DFT results

BVO4 in I41/amd by LDA -> elastic stiffness constant C13 183.0 GPa, elastic stiffness constant C33 695.8 GPa, elastic stiffness constant C44 194.4 GPa, VRH Poisson's ratio 0.241, longitudinal wave velocity of the polycrystalline aggregate 11.01 km s⁻¹, polycrystalline transverse sound velocity 6.432 km s⁻¹
tetragonal Co₃CuNi₂ in #123 by PBEsol -> elastic stiffness constant C13 169.4 GPa, elastic stiffness constant C33 308.2 GPa, elastic stiffness constant C44 148.8 GPa, highest spin moment of any atom 1.697 μ_B, VRH Poisson's ratio 0.296, longitudinal wave velocity of the polycrystalline aggregate 6.217 km s⁻¹
tetragonal Br₄I₂K₂Te in #87 by HISS -> elastic stiffness constant C13 7.54 GPa, elastic stiffness constant C33 19.00 GPa, elastic stiffness constant C44 5.90 GPa, VRH Poisson's ratio 0.275, longitudinal wave velocity of the polycrystalline aggregate 1.948 km s⁻¹, polycrystalline transverse sound velocity 1.085 km s⁻¹
rhombohedral GaInS₂ in #160 by LDA -> elastic stiffness constant C13 17.27 GPa, elastic stiffness constant C33 43.98 GPa, elastic stiffness constant C44 13.99 GPa, VRH Poisson's ratio 0.259
tetragonal HfPt₂Sr in #123 by HISS -> elastic stiffness constant C13 58.24 GPa, elastic stiffness constant C33 164.3 GPa, elastic stiffness constant C44 30.69 GPa, VRH Poisson's ratio 0.313, longitudinal wave velocity of the polycrystalline aggregate 3.491 km s⁻¹, polycrystalline transverse sound velocity 1.820 km s⁻¹
tetragonal Cu₂Nb in #139 by HSE06 -> elastic stiffness constant C13 120.5 GPa, elastic stiffness constant C33 190.8 GPa, elastic stiffness constant C44 92.99 GPa, VRH Poisson's ratio 0.350, longitudinal wave velocity of the polycrystalline aggregate 4.952 km s⁻¹, polycrystalline transverse sound velocity 2.382 km s⁻¹
tetragonal Al₃CoCr₂ in #123 by HISS (remark: not the ground state; doubtful: it relaxed to a cell whose proportions differ from the given one's by over 8%) -> elastic stiffness constant C13 86.58 GPa, elastic stiffness constant C33 124.6 GPa, elastic stiffness constant C44 111.9 GPa, highest spin moment of any atom 3.822 μ_B, VRH Poisson's ratio 0.216, longitudinal wave velocity of the polycrystalline aggregate 6.710 km s⁻¹
tetragonal Al₂InN₄Sc in #115 by PBEsol -> elastic stiffness constant C13 141.6 GPa, elastic stiffness constant C33 217.7 GPa, elastic stiffness constant C44 88.57 GPa, VRH Poisson's ratio 0.323, longitudinal wave velocity of the polycrystalline aggregate 7.600 km s⁻¹, polycrystalline transverse sound velocity 3.890 km s⁻¹